{"compound": "Ni2HfSb", "space_group": "P63/mmc", "method": "r2SCAN meta-GGA", "mean screening shift of Ni 2p3/2 [eV]": -0.07}